Computed values

Calculations on Co₄NaSi₂ (space group P4/nmm, no. 129) with DFT (r2SCAN) yield a mean atomic volume of 13.6 Å3/atom.
Calculations on the Cu₂Y(101̄1) surface (space group P6/mmm, no. 191) with DFT (r2SCAN) (remark: on (10−11), C next to Y, H to Cu and Y) yield an Ea(CH₄(g) dissociative adsorption, r2SCAN) of 0.96 eV, a r2SCAN E_act for CH₄_ads dissociation of 1.12 eV and a DFT-r2SCAN transition-state energy for bond cleavage in CH₄ of 0.96 eV.
With r2SCAN+rVV10, we obtain for HoPSe₄ (space group P1̄, no. 2) a mean atomic volume of 26.8 Å3/atom.
Calculations on W₄In₆Se₁₇ (space group P312, no. 149) with DFT (r2SCAN) yield a density of 6.72 g cm⁻³, an E_hull (compound itself excluded from the hull) of 32 meV atom⁻¹, a cohesive energy (E_coh) of 3.93 eV/atom and a DOS at EF of 0.09 per eV per atom.